We ran MACE-MPA-0 (machine-learned potential) on Ru_Ge in hexagonal Fe3Ge (1/6 substitution) and found that its ΔE_sub is 1.20 eV.
We ran r2SCAN on P substituting for O in BaW4O12 in Im-3m (1 in 24) and found that its ΔE_sub is 6.62 eV.
We ran HSE06 on P substituting for Te (site 1 of 3) in Y3GeTe2 in C2/m (1 in 12) and found that its ΔE_sub is -0.59 eV.
When Sb_Ge (14-fold site) in Ru4MnGe3 in I4/mmm (1/12 substitution) is calculated with PBEsol, the ΔE_sub is 1.16 eV.